Simulation summary

With r2SCAN+rVV10 with HSE06 band edges, we obtain for the Rh(111)–1L-PtS2 interface (remark: the sheet didn't stay whole; this method failed a lab check: a barrier's change between two contacts, against spectra) an electron barrier of 1.28 eV and a hole barrier of 1.37 eV.